{"formula": "rocksalt lead sulfide", "xc": "HSE06, on the structure from r2SCAN+rVV10, of the electrons alone, at long wavelengths", "HSE06 birefringence": 0.000, "HSE06 refractive index": 3.654, "measured": "refractive index = 4.1"}
{"formula": "potassium tungstate (K2WO4)", "sg": "C2/m", "xc": "HSE06, on the structure from r2SCAN, of the electrons alone, at long wavelengths", "HSE06 birefringence": 0.007, "HSE06 refractive index": 1.574}
{"formula": "W7MoSe16 (tungsten molybdenum selenide)", "sg": "P-6m2", "xc": "HSE06, on the structure from r2SCAN+rVV10, of the electrons alone, at long wavelengths", "HSE06 birefringence": 1.290, "HSE06 refractive index": 3.390}
{"formula": "CdSn3Ta2O9 (cadmium tin tantalum oxide)", "sg": "Cm", "xc": "HSE06, on the structure from r2SCAN, of the electrons alone, at long wavelengths", "HSE06 birefringence": 0.075, "HSE06 refractive index": 2.278}
{"formula": "Gd2Ni2O5 (gadolinium nickel oxide)", "sg": "C2/c", "xc": "HSE06, on the structure from r2SCAN, of the electrons alone, at long wavelengths", "HSE06 birefringence": 0.084, "HSE06 refractive index": 2.200}
{"formula": "SnP4O12", "sg": "Pbcn", "xc": "HSE06, on the structure from r2SCAN, of the electrons alone, at long wavelengths", "HSE06 birefringence": 0.031, "HSE06 refractive index": 1.540}
{"formula": "LuGaO3 (lutetium gallium oxide)", "sg": "P63cm", "xc": "HSE06, on the structure from r2SCAN, of the electrons alone, at long wavelengths", "HSE06 birefringence": 0.008, "HSE06 refractive index": 1.930}
{"formula": "palladium phosphide sulfide (PdPS)", "sg": "Pbcn", "xc": "HSE06, on the structure from r2SCAN+rVV10, of the electrons alone, at long wavelengths", "HSE06 birefringence": 0.879, "HSE06 refractive index": 3.215}
{"formula": "cristobalite-type boron arsenate", "sg": "I-4", "xc": "HSE06, on the structure from r2SCAN, of the electrons alone, at long wavelengths", "HSE06 birefringence": 0.010, "HSE06 refractive index": 1.663, "measured": "refractive index = 1.68 (tetragonal, at 589 nm)"}
{"formula": "Ba2YAgO4", "sg": "P4/mmm", "xc": "HSE06, on the structure from r2SCAN, of the electrons alone, at long wavelengths", "HSE06 birefringence": 0.039, "HSE06 refractive index": 1.958}
{"formula": "CsW(PO4)2", "sg": "C2/m", "xc": "HSE06, on the structure from r2SCAN, of the electrons alone, at long wavelengths", "HSE06 birefringence": 0.149, "HSE06 refractive index": 1.710}
{"formula": "Ca2BiO2(AsO4)", "sg": "Cmc21", "xc": "HSE06, on the structure from r2SCAN, of the electrons alone, at long wavelengths", "HSE06 birefringence": 0.129, "HSE06 refractive index": 1.842}